Computed values

Q: What does PET-OMAD-S (machine-learned potential) give for orthorhombic Si3C2Ge (space group C222, orthorhombic)?
A: The shear modulus (VRH average) is 98.76 GPa, the E_VRH is 241.8 GPa, the Poisson's ratio ν_H in the Hill approximation is 0.224, the H_V (empirical estimate) is 14.91 GPa, the longitudinal sound speed in the polycrystalline material is 8.588 km s⁻¹ and the transverse elastic wave velocity in the polycrystal is 5.122 km s⁻¹.

Q: What does SevenNet-l3i5 (machine-learned potential) give for rhombohedral Ru2RhNi2Al5 (space group R-3m, rhombohedral)?
A: The shear modulus (VRH average) is 54.53 GPa, the E_VRH is 150.1 GPa, the C11 is 287.6 GPa, the C12 is 164.0 GPa, the C13 is 160.8 GPa and the C33 is 275.3 GPa.

Task: estimate the PET-OMat-S (machine-learned potential) result for tetragonal Ti2FeIr2CuGa2 (space group I-4, tetragonal).
Answer: shear modulus (VRH average) 70.23 GPa, E_VRH 186.6 GPa, highest zone-center phonon frequency of the computed cell 311.0 cm⁻¹, E − E(P-4m2 order, 100% unlike pairs) 23.92 meV atom⁻¹, Poisson's ratio ν_H in the Hill approximation 0.329 and longitudinal sound speed in the polycrystalline material 4.984 km s⁻¹

Q: What does PET-OMAD-S (machine-learned potential) give for LaMgGa4 (space group P6/mmm)?
A: The shear modulus (VRH average) is 29.41 GPa, the E_VRH is 76.18 GPa, the C11 is 96.91 GPa, the C12 is 53.42 GPa, the C13 is 37.60 GPa and the C33 is 106.6 GPa.

Task: estimate the SevenNet-l3i5 (machine-learned potential) result for In2BPAs2 (space group Imm2).
Answer: shear modulus (VRH average) 19.72 GPa, E_VRH 50.48 GPa, Poisson's ratio ν_H in the Hill approximation 0.280, H_V (empirical estimate) 2.978 GPa, longitudinal sound speed in the polycrystalline material 3.514 km s⁻¹ and transverse elastic wave velocity in the polycrystal 1.943 km s⁻¹

Q: What does DFT (PBEsol) give for rhombohedral PbSi8C (space group R3m, rhombohedral)?
A: The shear modulus (VRH average) is 34.51 GPa, the E_VRH is 91.02 GPa, the C11 is 125.3 GPa, the C12 is 46.38 GPa, the C13 is 63.02 GPa and the C33 is 172.9 GPa.

Task: estimate the PET-MAD-S 1.6 (machine-learned potential) result for SrSb4 (space group P21/c).
Answer: shear modulus (VRH average) 8.22 GPa, E_VRH 22.40 GPa, Poisson's ratio ν_H in the Hill approximation 0.363, longitudinal sound speed in the polycrystalline material 2.820 km s⁻¹, transverse elastic wave velocity in the polycrystal 1.307 km s⁻¹ and Θ_D (elastic) 128.5 K

Q: What does PET-OMat-S (machine-learned potential) give for Ba4Se3 (space group R-3m)?
A: The shear modulus (VRH average) is 10.61 GPa, the E_VRH is 27.79 GPa, the Poisson's ratio ν_H in the Hill approximation is 0.309, the longitudinal sound speed in the polycrystalline material is 2.957 km s⁻¹, the transverse elastic wave velocity in the polycrystal is 1.554 km s⁻¹ and the Θ_D (elastic) is 148.3 K.

Q: What does SevenNet-0 (machine-learned potential) give for tetragonal Ru4Zn3Sn (space group I4/mmm, tetragonal)?
A: The shear modulus (VRH average) is 36.22 GPa, the E_VRH is 101.7 GPa, the C11 is 239.8 GPa, the C12 is 138.1 GPa, the C13 is 158.0 GPa and the C33 is 202.6 GPa.

Task: estimate the PET-OMat-S (machine-learned potential) result for tetragonal V4Ta5 (space group I4/mmm, tetragonal).
Answer: shear modulus (VRH average) 29.85 GPa, E_VRH 84.77 GPa, C11 228.3 GPa, C12 152.5 GPa, C13 150.6 GPa and C33 225.7 GPa

Q: What does PET-OMat-S (machine-learned potential) give for HfWV2C4 (space group C2/m)?
A: The shear modulus (VRH average) is 166.0 GPa, the E_VRH is 411.3 GPa, the Poisson's ratio ν_H in the Hill approximation is 0.239, the longitudinal sound speed in the polycrystalline material is 6.827 km s⁻¹, the transverse elastic wave velocity in the polycrystal is 3.999 km s⁻¹ and the Θ_D (elastic) is 607.8 K.

Task: estimate the EAM (force field) result for monoclinic Fe3PtNi4 (space group C2/m, monoclinic).
Answer: shear modulus (VRH average) 51.95 GPa, E_VRH 141.4 GPa, Poisson's ratio ν_H in the Hill approximation 0.361, longitudinal sound speed in the polycrystalline material 4.663 km s⁻¹, transverse elastic wave velocity in the polycrystal 2.177 km s⁻¹ and Θ_D (elastic) 325.1 K

Task: estimate the PET-OMat-S (machine-learned potential) result for monoclinic Al3Te2Se2 (space group C2/m, monoclinic).
Answer: shear modulus (VRH average) 28.97 GPa, E_VRH 71.05 GPa, Poisson's ratio ν_H in the Hill approximation 0.226, longitudinal sound speed in the polycrystalline material 4.104 km s⁻¹, transverse elastic wave velocity in the polycrystal 2.441 km s⁻¹ and Θ_D (elastic) 278.5 K

Task: estimate the EAM (force field) result for rhombohedral Cu3Pb (space group R-3m, rhombohedral).
Answer: shear modulus (VRH average) 27.53 GPa, E_VRH 78.50 GPa, relative total energy (Pmmn phase taken as zero) -16.99 meV atom⁻¹, Poisson's ratio ν_H in the Hill approximation 0.426, longitudinal sound speed in the polycrystalline material 4.417 km s⁻¹ and transverse elastic wave velocity in the polycrystal 1.589 km s⁻¹

Q: What does rVV10 give for triclinic C10H6N2O2 (space group P-1, triclinic) (remark: doubtful: the cell isn't fully relaxed)?
A: The shear modulus (VRH average) is 5.93 GPa, the E_VRH is 15.67 GPa and the Poisson's ratio ν_H in the Hill approximation is 0.321.

Q: What does PET-MAD-S 1.6+D3(BJ) (machine-learned potential) give for triclinic C7H6N4Te3 (space group P-1, triclinic)?
A: The shear modulus (VRH average) is 3.74 GPa, the E_VRH is 9.73 GPa and the Poisson's ratio ν_H in the Hill approximation is 0.299.